{"compound": "monoclinic Pt7Ni5", "space_group": "P2/m, monoclinic", "system": "neutral vacancy on the Pt sublattice (V_Pt) (next to 7 Ni and 5 Pt), 24-atom supercell, Pt-rich conditions", "method": "r2SCAN+rVV10", "remark": "doubtful: it includes the strain energy of another functional's geometry", "formation energy E_f [eV]": 1.73}
{"compound": "tetragonal silver cadmium iodide", "space_group": "I-42m, tetragonal", "system": "neutral vacancy on the I sublattice (V_I), 35-atom cell, chemical potentials of the pure elements", "method": "LDA", "remark": "doubtful: it includes the strain energy of another functional's geometry", "formation energy E_f [eV]": 2.91}
{"compound": "rhombohedral Cs2TlTiCl6", "space_group": "R-3, rhombohedral", "system": "neutral vacancy on the Cs sublattice (V_Cs), 30-atom cell, chemical potentials of the pure elements", "method": "HSE06", "remark": "doubtful: it includes the strain energy of another functional's geometry", "formation energy E_f [eV]": 3.83}
{"compound": "rhombohedral Nb2VWC3", "space_group": "R3m, rhombohedral", "system": "neutral antisite Nb on the W sublattice (Nb_W), 28-atom cell, chemical potentials of the pure elements", "method": "r2SCAN", "formation energy E_f [eV]": -1.84}
{"compound": "Ba2Al", "space_group": "I4/mmm", "system": "neutral Ba interstitial, 27-atom cell, Al-rich", "method": "r2SCAN+SOC", "formation energy E_f [eV]": 1.09}
{"compound": "trigonal ordered Mg0.25Cd0.75Se", "space_group": "P3m1, trigonal", "system": "neutral vacancy on the Cd sublattice (V_Cd) (site 3 of 3), 32-atom cell, chemical potentials of the pure elements", "method": "rev-vdW-DF2", "remark": "doubtful: it includes the strain energy of another functional's geometry", "formation energy E_f [eV]": 3.25}
{"compound": "tetragonal YBiO2F2", "space_group": "P-4m2, tetragonal", "system": "neutral vacancy on the Bi sublattice (V_Bi), 24-atom cell, chemical potentials of the pure elements", "method": "PBEsol", "formation energy E_f [eV]": 3.98}
{"compound": "In2TeSe", "system": "neutral Te-on-Se antisite in a sheet, 36-atom cell, from the pure elements", "method": "HSE06", "remark": "doubtful: it includes the strain energy of another functional's geometry", "formation energy E_f [eV]": 0.27}